Computed values

compound	symmetry	functional	calculated band gap [eV]	lab value
AcNaTe2	R-3m	HSE06 hybrid DFT	2.2	-
CuLa	Pm-3m	r2SCAN meta-GGA	0.0	-
LuRbTe3Zn	Cmcm	HSE06 hybrid DFT	2.1	-
ordered Hf0.5Zr0.5O	Cm	r2SCAN meta-GGA	0.0	-
BaGaPt	P213	r2SCAN+rVV10	0.0	-
I16Pb7Pt	C2/m	HSE06 hybrid DFT	1.8	-
titanium diphosphide	Cmc21	r2SCAN meta-GGA	0.0	-
germanium monosulfide	P4/nmm	r2SCAN+D4	0.4	GeS (Pnma): band gap = 1.6 eV
ThNiSb	Pnma	r2SCAN meta-GGA	0.0	-
Be4CsLaN4	P4/nbm	HSE06 hybrid DFT	2.3	-
ScTe2Tl	P-3m1	r2SCAN+rVV10	0.0	-
CdF5Y	C2/c	HSE06 hybrid DFT	6.3	-